DFT results

r2SCAN+rVV10 gives a top Hf atom (originally bonded to 6 O) carrying 3 OiPr (the surface has 3 H on its O atoms) on adsorbate-free m-HfO₂(-111) (1.31 nm² cell) (remark: a state may be metastable; crowded by its periodic images) a Bader charge of the Hf atom of 2.75 e, a total ligand charge from Bader analysis of -2.04 e, an outward shift of the Hf atom of 0.54 Å, a shortest hafnium–surface bond length of 2.17 Å and a no. of Hf-surface bonds left of 5.